Computed values

* 3R-MoS2 (R3m), Pb on Mo's site, with the pure elements as reservoirs: rev-vdW-DF2 with HSE06 band edges (remark: not checked against measurements) formation energy for EF in the middle of the band gap 6.40 eV, favored charge state for the Fermi level at the gap center -1 e
* rhombohedral BaTiO3, substitutional P impurity at the O site (P_O), each chemical potential set to the energy per atom of the pure element: rev-vdW-DF2 with HSE06 band edges (remark: an unsure finite-size correction; not checked against measurements) formation energy for EF in the middle of the band gap 4.91 eV, favored charge state for the Fermi level at the gap center 5 e
* InAl3As4 (No. 215), substitutional Ga impurity at the Al site (Ga_Al), ordered compound, μi set to the pure elements: r2SCAN with HSE06 band edges (remark: not checked against measurements) formation energy for EF in the middle of the band gap 0.38 eV, favored charge state for the Fermi level at the gap center 0.00 e
* Ga3AlP4 (No. 215), substitutional Co impurity at the Al site (Co_Al), ordered compound, μi set to the pure elements: rev-vdW-DF2 with HSE06 band edges (remark: not checked against measurements) formation energy for EF in the middle of the band gap 1.90 eV, favored charge state for the Fermi level at the gap center -1 e
* Ga7AlAs8 (No. 216), substitutional C impurity at the Ga site (C_Ga), chemically ordered alloy, 4a site, 4 As neighbors, mean bond length 2.46 Å, elemental reservoirs: r2SCAN with HSE06 band edges (remark: not checked against measurements) formation energy for EF in the middle of the band gap 4.94 eV, favored charge state for the Fermi level at the gap center 1 e
* MgZn7Se8 (F-43m), Al on Mg's site, an ordered alloy, with the pure elements as reservoirs: DFT-HSE06 (remark: not checked against measurements) formation energy for EF in the middle of the band gap 0.45 eV, favored charge state for the Fermi level at the gap center 1 e, defect formation energy of the +1 charge state for EF at the valence band edge -0.80 eV
* clausthalite (PbSe), substitutional Li impurity at the Pb site (Li_Pb), each chemical potential set to the energy per atom of the pure element: r2SCAN+rVV10 with HSE06 band edges (remark: not checked against measurements) formation energy for EF in the middle of the band gap -0.88 eV, favored charge state for the Fermi level at the gap center -1 e
* Ge4SeS3 (No. 2), interstitial Ru atom (Ru_i), ordered alloy, under the most favorable growth conditions for the defect, Δμ_Ru = -1.02 eV relative to the elemental phase: r2SCAN+rVV10 with HSE06 band edges (remark: a lower state may be missing; not checked against measurements) formation energy for EF in the middle of the band gap 2.29 eV
* In3AlAs4 (P-43m), Bi on Al's site, an ordered alloy, with the pure elements as reservoirs: DFT-HSE06 (remark: not checked against measurements) formation energy for EF in the middle of the band gap 2.32 eV, favored charge state for the Fermi level at the gap center 1 e, defect formation energy of the +2 charge state for EF at the valence band edge 1.55 eV, defect formation energy of the +1 charge state for EF at the valence band edge 1.80 eV, defect formation energy of the 0 charge state for EF at the valence band edge 2.50 eV
* rhombohedral LaAlO3 (No. 167), substitutional Y impurity at the Al site (Y_Al), each chemical potential set to the energy per atom of the pure element: DFT-HSE06 (remark: a hybrid suits this metal reservoir poorly; not checked against measurements) formation energy for EF in the middle of the band gap 1.60 eV, favored charge state for the Fermi level at the gap center 0.00 e, defect formation energy of the +1 charge state for EF at the valence band edge 1.27 eV, defect formation energy of the 0 charge state for EF at the valence band edge 1.60 eV
* CuAu-ordered GaAlAs2 (P-4m2), interstitial Ni, an ordered alloy, with the pure elements as reservoirs: r2SCAN with HSE06 band edges (remark: a lower state may be missing; not checked against measurements) formation energy for EF in the middle of the band gap 1.46 eV, favored charge state for the Fermi level at the gap center 0.00 e
* zincblende GaP, interstitial Pd atom (Pd_i), each chemical potential set to the energy per atom of the pure element: rev-vdW-DF2 with HSE06 band edges (remark: a lower state may be missing; not checked against measurements) formation energy for EF in the middle of the band gap 1.39 eV, favored charge state for the Fermi level at the gap center 0.00 e